Computed values

NiO10PdRa2Sr4 (space group C2/m, No. 12)
functional: N12
calculated VBM–CBM gap: 0.00 eV

In3Pd2 (space group P-3m1, No. 164)
functional: AM05
remark: doubtful
average DOS within approximately ±0.4 eV of the Fermi level: 0.324 states/eV per atom

Cd7Se8Y (space group P4/mmm, No. 123), far pair
functional: TM
remark: doubtful: it includes the strain energy of another functional's geometry
energy of the pair relative to the two isolated defects: 0.782 eV

Cd3Hg2S2Te3(010) (space group Cm, No. 8), 8.8 Å film
functional: Stillinger-Weber (force field)
surface energy: 0.58 J m-2

SrMg8Ir4 (space group I4/mmm), neutral Mg-on-Ir antisite, 52-atom cell
functional: HSE06
average DOS within approximately ±0.4 eV of the Fermi level: 0.399 states/eV per atom

Pd3Au8 (space group C2/m)
functional: PBEsol
average DOS within approximately ±0.4 eV of the Fermi level: 0.332 states/eV per atom

AuBaMg2Pt(100) (space group I4mm, No. 107), 4.4 Å film
functional: r2SCAN
mean NN distance: 2.710 angstrom
extent of the slab's atomic coordinates along the surface normal: 2.862 angstrom
shortest interatomic distance: 2.572 angstrom

Ge2Si5Sn5 (space group P3m1, No. 156)
functional: r2SCAN+SOC
average DOS within approximately ±0.4 eV of the Fermi level: 0.073 states/eV per atom

CsTeTl(11-20) (space group P3m1, No. 156), 7.5 Å film
functional: r2SCAN+SOC
electron affinity (EA): 2.19 eV

O8U3 (space group Cmmm, No. 65)
functional: r2SCAN
total magnetic moment per atom: 0.18 μB per atom

Ba2ScTaO6 (space group P4/mmm), neutral Ba vacancy, 30-atom cell
functional: r2SCAN
total spin magnetic moment of the cell: 2 μB
maximum local spin moment: 0.301 μB

Ge6SSeTe4 (space group Pm, No. 6), neutral selenium-on-germanium antisite defect (next to 1 S), 24-atom cell, from the pure elements
functional: HSE06
remark: doubtful: it includes the strain energy of another functional's geometry
formation energy: 0.77 eV